Computed values

Calculations on a sulfur-vacancy complex (VC–SC) in diamond (C) (charge 0, atom: S with 6 C at 1.95 Å, part of the defect) with PBEsol ΔSCF on r2SCAN geometries (remark: such values missed their lab check, which had only other elements; one k-point can split like atoms by about 0.3 eV) yield a S 2p binding energy minus that of sulfur substituting for carbon in charge state +2 of -3.58 eV.
With PBEsol ΔSCF on r2SCAN geometries, we obtain for the sulfur–sulfur complex (SC–SC) in 4H-SiC (P6_3mc) (4H polytype, charge 0, on the C site with 4 Si at 1.89 Å and the C site with 4 Si at 1.88 to 1.90 Å, atom: S with 4 Si at 2.12 to 2.43 Å, part of the defect) (remark: such values missed their lab check, which had only other elements) a S 2p binding energy minus that of sulfur substituting for carbon in charge state +2 of -1.40 eV.
With r2SCAN ΔSCF on HSE06+D3(BJ) geometries, we obtain for an S atom (bonded to 3 W at 2.36 to 2.37 Å; 3.2 Å from the defect's centre; 1.4 Å into the monolayer WS2 from the other interface) at an S vacancy (charge 0; 1.5 Å into the monolayer WS2 from the interface) in a stack of amorphous HfO2 on monolayer WS2 (remark: atoms' shifts narrowly missed their lab check; one small model of the interface) an E_B(S 2p, with defect) − E_B(S 2p, same atom without defect) of -0.10 eV.
Calculations on an S atom (bonded to 3 Mo at 2.36 to 2.37 Å; 0.7 Å from the defect's centre; 1.7 Å into the monolayer MoS2 from the interface) at an S vacancy (charge -1; spin moment 1 μB; 1.5 Å into the monolayer MoS2 from the interface) in a stack of non-crystalline SiO2 on top of a single MoS2 monolayer with r2SCAN ΔSCF on HSE06+D3(BJ) geometries (remark: atoms' shifts narrowly missed their lab check; one small model of the interface; the mean of any spin-split line; includes a wider rearrangement of the stack; atoms move off their sites) yield an E_B(S 2p, with defect) − E_B(S 2p, same atom without defect) of -0.39 eV.
With HSE06 ΔSCF on r2SCAN geometries, we obtain for the sulfur–boron complex (SN–BGa) in α-GaN (charge +1, atom: S with 1 B at 2.08 Å and 3 Ga at 2.27 to 2.28 Å, part of the defect) (remark: such values missed their lab check, which had only other elements) a S 2p binding energy minus that of sulfur substituting for nitrogen in charge state +1 of -0.14 eV.
Calculations on the silicon–sulfur complex (SiGa–SAs) in zinc-blende GaAs (charge 0, atom: S with 3 Ga at 2.34 to 2.35 Å, part of the defect) with r2SCAN ΔSCF (remark: such values missed their lab check, which had only other elements; one k-point can split like atoms by about 0.3 eV) yield a S 2p binding energy minus that of sulfur substituting for arsenic in charge state +1 of -1.20 eV, an initial-state component of the S 2p XPS chemical shift, referenced to sulfur substituting for arsenic in the +1 charge state of -1.31 eV and a core-hole screening contribution to the S 2p binding-energy shift with respect to substitutional S_As with charge +1 of 0.11 eV.
With PBEsol ΔSCF on r2SCAN geometries, we obtain for the fluorine–sulfur complex (F_i–S_Ge) in diamond-cubic Ge (at the measured lattice, charge -1, atom: S with 2 Ge at 2.28 Å and 1 F at 2.78 Å, part of the defect) (remark: such values missed their lab check, which had only other elements; one k-point can split like atoms by about 0.3 eV; less sure, as charge may have moved towards the hole) a S 2p binding energy minus that of sulfur substituting for germanium in charge state 0 of -0.89 eV.
With HSE06 ΔSCF on HSE06+D3(BJ) geometries, we obtain for an S atom (bonded to 3 Mo at 2.36 to 2.37 Å; 3.2 Å from the defect's centre; 1.5 Å into the monolayer MoS2 from the other interface) at an S vacancy (charge -1; spin moment 1 μB; 1.6 Å into the monolayer MoS2 from the interface) in a stack of non-crystalline Al2O3 on top of a single MoS2 monolayer (remark: atoms' shifts narrowly missed their lab check; one small model of the interface; the mean of any spin-split line) an E_B(S 2p, with defect) − E_B(S 2p, same atom without defect) of -0.57 eV.
With PBEsol ΔSCF on r2SCAN geometries, we obtain for the sulfur–oxygen complex (SN–ON) in zinc-blende BN (charge 0, atom: S with 4 B at 1.80 to 1.92 Å, part of the defect) (remark: such values missed their lab check, which had only other elements) a S 2p binding energy minus that of sulfur substituting for nitrogen in charge state +1 of -0.81 eV.